DFT results

O-decorated Σ3(112)/[1-10] STGB in fcc-Al, at interstitial sites, 1.28 atoms nm⁻² of solute; r2SCAN + Landauer transport (remark: this method missed its lab check on pure metals' clean boundaries; may not be converged); solute contribution to the specific grain boundary resistance 0.081 fΩ m²; RA product 0.420 fΩ m²; electron reflection coefficient R (mean) 37.3 %; Landauer conductance per unit area 0.8887 ×10¹⁵ S/m²
Cu-for-Ni substitution at the (101) twin boundary of MnP-structure NiSi, GB solute coverage = 1.98 atoms nm⁻²; PBEsol + Landauer transport (remark: the same calculation in r2SCAN missed its lab check on pure metals' clean boundaries; a lower structure may exist; may not be converged); solute contribution to the specific grain boundary resistance -0.51 fΩ m²; RA product 1.10 fΩ m²; electron reflection coefficient R (mean) 40.9 %; Landauer conductance per unit area 0.3735 ×10¹⁵ S/m²
H solute at the fcc Ir Σ5 (001) twist boundary, at interstitial sites, 2.71 atoms nm⁻² of solute; LAK + Landauer transport (remark: the same calculation in r2SCAN missed its lab check on pure metals' clean boundaries; may not be converged); solute contribution to the specific grain boundary resistance 0.027 fΩ m²; RA product 0.651 fΩ m²; electron reflection coefficient R (mean) 56.5 %; Landauer conductance per unit area 0.8675 ×10¹⁵ S/m²
nickel at a Σ5 (001) twist boundary in body-centered cubic molybdenum, substitutional at Mo site, 2.01 solute atoms/nm²; LAK + Landauer transport (remark: the same calculation in r2SCAN missed its lab check on pure metals' clean boundaries; may not be converged); solute contribution to the specific grain boundary resistance -0.080 fΩ m²; RA product 1.10 fΩ m²; electron reflection coefficient R (mean) 56.9 %; Landauer conductance per unit area 0.5151 ×10¹⁵ S/m²